{"formula": "Bi2MgO6", "sg": "Cmmm", "xc": "SOGGA", "atomic volume [Å³/atom]": 13}
{"formula": "Au2SnSb", "sg": "P-6m2", "xc": "OFR2", "remark": "doubtful", "⟨v_F⟩ [10⁵ m/s]": 8.157}
{"formula": "Ni5PdPtRu", "sg": "P4/mmm", "xc": "DFT (LDA)", "atomic volume [Å³/atom]": 12}
{"formula": "Y2AsSb", "sg": "P3m1", "xc": "SOGGA", "heat of formation [eV atom⁻¹]": -1.3}